DFT results

formula	space group	case	theory	remark	result	expt.
Al3In5N4P4	Cm	-	DFT-PBE	doubtful: it includes the strain energy of another functional's geometry	enthalpy of mixing ΔH_mix from the R3m end members Al2NP and In2NP -4.873 meV/atom	-
lutetium monosulfide	P6_3/mmc, no. 194	-	BLYP	-	D(E_F) 0.631 states/eV per atom; average band velocity magnitude at E_F 4.449 10⁵ m/s	-
GaAlO3	Cm, no. 8	neutral point defect V_Al (6-fold site), periodic cell with 30 atoms	DFT-PBE	-	net spin magnetic moment per cell 2.999 μB; largest local spin magnetic moment μ_spin 0.482 μB	-
ordered AlP0.5As0.25Sb0.25(0 1 0) surface	Cm, no. 8	4.1 Å thin film	DFT-PBE	-	surface formation energy 0.53 J m⁻²	-
hexagonal pentamolybdenum trisilicide	-	-	DFT-PBE	-	density of states within about 0.4 eV of the Fermi energy 0.837 states/eV per atom	-
TlAlBr4	C2/m, no. 12	-	PBE0@PBE	-	computed bandgap energy 4.12 eV	-
ordered GaSe0.5S0.5	P3m1, no. 156	point defect Si_Ga (site 4 of 4), 1/16 substitution	PET-OMat-S+D3(BJ) (machine-learned potential)	-	substitution energy E_sub 1.07 eV	-
GaAlNP(11-20) surface	P3m1, no. 156	3.5 Å thin film	DFT (LDA)	-	CBM depth below vacuum 3.37 eV	-
TiRuNb2O8	C222, no. 21	-	DFT-PBE	doubtful: it includes the strain energy of another functional's geometry	enthalpy of mixing ΔH_mix from the I-4m2 end members TiNbO4 and RuNbO4 -45.29 meV/atom	-
La5YO9	P3m1, no. 156	neutral point defect V_La (site 2 of 5), vs. pure elements, 45 atoms/cell	SevenNet-0+D3(BJ) (machine-learned potential)	-	E_f 11.58 eV	-
TiTaWN3	P3m1, no. 156	neutral point defect V_N (next to 3 Ta and 3 W), periodic cell with 24 atoms	DFT-PBEsol	-	density of states within about 0.4 eV of the Fermi energy 0.473 states/eV per atom	-
VO2	-	(100) film, about 11 Å thick	DFT-PBEsol	-	work function 5.79 eV	-
rock-salt ZrN	Fm-3m	(001) surface, 4.6 Å film	RPBE	-	surface formation energy 1.35 J m⁻²	-
InGa2Se2S	-	atomically thin sheet	r2SCAN+rVV10	-	CBM depth below vacuum 3.88 eV	-
pyrite-type iridium dioxide(0 0 1) surface	-	12.2 Å thin film	DFT-PBEsol	-	surface formation energy 2.05 J m⁻²	-
zinc-blende indium(III) phosphide	-	-	HSE06@PBE	-	computed bandgap energy 1.07 eV	band gap 1.34 eV (zincblende, 300 K, direct)